DFT results

GaAs (F-43m) with Sb on 3.12% of the As sites (6.9×10²⁰ cm⁻³), periodic array of neutral dopants, at the undoped r2SCAN lattice, no spin-orbit coupling
functional: HSE06 on r2SCAN geometries
remark: this method missed its lab check
calculated Eg(doped) − Eg(undoped), taken between host-like band edges: -0.010 eV

InN (P63mc) with Te on 6.25% of the N sites (2.0×10²¹ cm⁻³), periodic array of neutral dopants, at the undoped r2SCAN lattice, no spin-orbit coupling
functional: HSE06 on r2SCAN geometries
remark: this method missed its lab check
calculated Eg(doped) − Eg(undoped), taken between host-like band edges: -0.421 eV

In2O3 (Ia-3) doped on In sites at an atomic ratio Se/(Se + In) = 6.25% (1.9×10²¹ cm⁻³), ordered array of neutral impurities, 6 nearest-neighbor O, pure host's r2SCAN lattice, local symmetry 1, spin-orbit coupling neglected
functional: TASK on r2SCAN geometries
remark: the same calculation in HSE06 missed its lab check; another form is close in energy, and other methods may prefer it
calculated Eg(doped) − Eg(undoped), taken between host-like band edges: 0.230 eV

phosphorus-doped γ-InSe, R3m, with P substituting for 2% of the Se atoms (3.4×10²⁰ /cm³), bulk layered material, dopants in the neutral charge state, periodically repeated, on the site beside 3 In below the midplane of its layer (along z), pristine-host r2SCAN+rVV10 cell, 3m point symmetry, without SOC
functional: TASK on r2SCAN+rVV10 geometries
remark: the same calculation in HSE06 missed its lab check; another form is close in energy, and other methods may prefer it
calculated Eg(doped) − Eg(undoped), taken between host-like band edges: -0.063 eV

Ce_Zn-doped Zn2SnO4 (P4122) at 12.5% site fraction, 3.1×10²¹ Ce/cm³, periodically repeated neutral dopants, site with 4 O neighbors, r2SCAN lattice constants of the pristine host, no SOC
functional: TASK on r2SCAN geometries
remark: the same calculation in HSE06 missed its lab check
calculated Eg(doped) − Eg(undoped), taken between host-like band edges: 0.096 eV

2H-WS2 (space group P63/mmc) doped with 2.3×10²¹ cm⁻³ selenium occupying 6.25% of the sulfur sites, bulk layered material, ordered neutral dopants, lattice constants fixed at pristine r2SCAN+rVV10 values, SOC neglected
functional: LAK on r2SCAN+rVV10 geometries
remark: the same calculation in HSE06 missed its lab check
calculated Eg(doped) − Eg(undoped), taken between host-like band edges: -0.022 eV

rutile GeO2 (P42/mnm) with F on 2.08% of the O sites (1.5×10²¹ cm⁻³), periodic array of neutral dopants, at the undoped r2SCAN lattice, no spin-orbit coupling
functional: HSE06 on r2SCAN geometries
remark: this method missed its lab check
calculated Eg(doped) − Eg(undoped), taken between host-like band edges: -0.197 eV

crystalline germanium (Fd-3m) with 6.8×10²⁰ cm⁻³ of beryllium impurities occupying 1.56% of the lattice sites, neutral dopants on a regular lattice, r2SCAN cell of the dopant-free crystal, SOC off, L valley used for the CBM
functional: r²SCAN
remark: the same calculation in HSE06 missed its lab check; the band edge that is followed isn't the host's outermost in this method
calculated Eg(doped) − Eg(undoped), taken between host-like band edges: -0.039 eV

2H-MoTe2 (P63/mmc) with a substitutional Tc_Mo density of 5.4×10²⁰ cm⁻³ (4.17% of the Mo sublattice), no SOC, bulk layered, periodic neutral dopants at the undoped r2SCAN+rVV10 lattice constants, mm2 site
functional: LAK on r2SCAN+rVV10 geometries
remark: not checked against measurements; another form is close in energy, and other methods may prefer it; other states lie between the host-like edges
calculated Eg(doped) − Eg(undoped), taken between host-like band edges: 0.003 eV

2H-MoSe2 (P63/mmc) with Ge on 2.08% of the Se sites (6.7×10²⁰ cm⁻³), bulk layered crystal, periodic array of neutral dopants, at the undoped r2SCAN+rVV10 lattice, no spin-orbit coupling
functional: TASK on r2SCAN+rVV10 geometries
remark: not checked against measurements; other states lie between the host-like edges
calculated Eg(doped) − Eg(undoped), taken between host-like band edges: 0.089 eV

3C-SiC (space group F-43m) doped with 1.5×10²¹ cm⁻³ O occupying 3.12% of the Si sites, periodic doping, neutral dopants in a C2v configuration, cell held at the pristine r2SCAN size and shape, no spin-orbit interaction
functional: HSE06 on r2SCAN geometries
remark: not checked against measurements; other states lie between the host-like edges
calculated Eg(doped) − Eg(undoped), taken between host-like band edges: 0.214 eV
calculated lowest unoccupied minus highest occupied band energy in the doped supercell over the k-point set: 1.498 eV

cubic SrTiO3 (Pm-3m) doped with Zr on 3.7% of the Ti sites (6.2×10²⁰ cm⁻³), neutral dopants on a regular lattice, r2SCAN cell of the dopant-free crystal, SOC off
functional: LAK on r2SCAN geometries
remark: the same calculation in HSE06 missed its lab check; forms that distort the whole host were lower
calculated Eg(doped) − Eg(undoped), taken between host-like band edges: 0.037 eV

GaAlAs2 (P-4m2) with a substitutional Si concentration of 6.8×10²⁰/cm³ (6.25% of Ga lattice sites), ordered-alloy model without spin-orbit coupling, periodic arrangement of neutral dopant atoms, undoped bulk r2SCAN cell dimensions
functional: r²SCAN
remark: the same calculation in HSE06 missed its lab check
calculated Eg(doped) − Eg(undoped), taken between host-like band edges: -0.059 eV

BP (F-43m) with Ge on 6.25% of the P sites (2.7×10²¹ cm⁻³), periodic array of neutral dopants, at the undoped r2SCAN lattice, no spin-orbit coupling
functional: LAK on r2SCAN geometries
remark: the same calculation in HSE06 missed its lab check
calculated Eg(doped) − Eg(undoped), taken between host-like band edges: -0.180 eV

2H-MoS2 (space group P63/mmc) doped with 2.3×10²¹ cm⁻³ tellurium occupying 6.25% of the sulfur sites, bulk layered material, ordered neutral dopants, lattice constants fixed at pristine r2SCAN+rVV10 values, SOC neglected
functional: HSE06 on r2SCAN+rVV10 geometries
remark: this method missed its lab check; other states lie between the host-like edges
calculated Eg(doped) − Eg(undoped), taken between host-like band edges: -0.135 eV

rutile GeO2 (P42/mnm) with Si at 6.25% of the Ge positions and a dopant density of 2.2 × 10²¹ /cm³, neutral dopants on a regular lattice, r2SCAN cell of the dopant-free crystal, SOC off
functional: r²SCAN
remark: the same calculation in HSE06 missed its lab check
calculated Eg(doped) − Eg(undoped), taken between host-like band edges: 0.007 eV